crystal  space group  system  functional  remark  result  experiment
bare Ta(110)  -  C atom (in C2H5O; bonded to 2 H, O and C) of reacted EtOH (split into C2H5O (on Ta) and H (on Ta)), coverage 0.81 per nm²  PBEsol ΔSCF on r2SCAN+rVV10 geometries  other products may be lower  core-level C 1s binding energy (from the Fermi level, calibrated to one measured line) 286.27 eV  -
Si-rich hydrogenated amorphous silicon nitride (a-SiN:H, 13 at.% H, Si₅₂N₅₆H₁₆ supercell)  -  reaction Si-Si + H2O → Si-OH + H-Si of one molecule with one Si-Si bond, one scissile bond of 2.26 Å chosen for a low-energy transition state, 3 N and 1 Si around the attacked Si, 3 N and 1 Si around the leaving Si at 96°, 109° and 122° to the scissile bond  PBE0-D3(BJ) on r2SCAN+rVV10 geometries  the glass is a bond-switching model  calculated gap of the cell at Γ (before the molecule comes) 3.99 eV; calculated gap of the cell at Γ (with the molecule beside it, before it reacts) 3.97 eV; calculated gap of the cell at Γ (in the product) 3.98 eV  -
SiH₂Cl₂ on clean GaAs(110)  -  molecular adsorption, coverage 0.74 nm⁻²  HSE06-D3//r2SCAN+rVV10  the same calculation in r2SCAN+rVV10 missed its lab check; at best metastable, as a reacted form is lower in r2SCAN+rVV10  adsorption energy (negative if bound) -0.70 eV  -
diamond cubic Si  Fd-3m  Zn on Si's site, in its lowest form at each charge  HSE  -  transition level above valence band (-1/-2) 0.65 eV; pressure coefficient of the transition level's height above the valence band (-1/-2) -4 meV/GPa; pressure coefficient of the transition level's depth below the conduction band (-1/-2) -14 meV/GPa  Si (Fd-3m): defect level above the valence band = 0.31 eV (for Zn, double acceptor)
reaction SiCl₂(OH₂)(g) + e⁻ → SiCl(OH₂)⁻(g, weakly bound fragment complex) + Cl(g)  -  -  r2SCAN-D4//ωB97X-D3(BJ)  not checked against measurements  thermochemical threshold energy at 0 K 3.13 eV  -
a-GaZnO (Ga:Zn = 2:1)  -  O atom (bonded to 1 Ga and 2 Zn; 3.07 Å from the defect) at an O vacancy (charge 0; the missing O was bonded to 2 Ga and 1 Zn; nearest metals Ga at 1.5 Å, Ga at 1.7 Å, Zn at 2.2 Å, Ga at 3.2 Å and Ga at 3.3 Å)  LAK on r2SCAN geometries  such values missed their lab check; a learned potential made the glass  quadrupole coupling C_Q of ¹⁷O 4.80 MHz  -
H atom transfer from adsorbed CNH to the Si-terminated C54-TiSi₂(111) surface, leaving CN*  -  -  r2SCAN+rVV10//rev-vdW-DF2  not checked against measurements; the surface itself rearranges  reaction energy (each species adsorbed separately) 0.06 eV  -
clean amorphous HfO₂ surface  -  etch step *HfF3 + HF(g) → *HfF3-F + H (on 1 O) (HF splitting its H-F bond; once the site has reacted with 3 HF), 1.19 nm² supercell  r2SCAN+rVV10  one patch of a glass that a learned potential made  zero-point correction to the activation barrier (from the adsorbed state) 0.00 eV; zero-point correction to the transition-state energy (relative to the separated reactants) 0.06 eV; zero-point correction to the adsorption energy before reaction 0.06 eV  -